Computed values

Ti₆O in P3̄1m, ε_[112̄0] = -2%, uniaxial | CHGNet 0.3.0 (machine-learned potential) (remark: without LO-TO splitting) | maximum zone-center phonon frequency (no LO-TO splitting) 201 cm^-1
SnZr₂S₂Se₄ in C2 | rVV10 (remark: without LO-TO splitting) | maximum zone-center phonon frequency (no LO-TO splitting) 282 cm^-1
Pt₅InSi in P4/mmm | AM05 | volume per atom 16 Å³ per atom
hexagonal diamond elemental silicon in P6₃/mmc, -3% equibiaxial strain in (101̄0) | WC | E(ε) − E(0) 24.73 meV per atom | average in-plane stress (σxx + σyy)/2 (tensile > 0) -6.666 GPa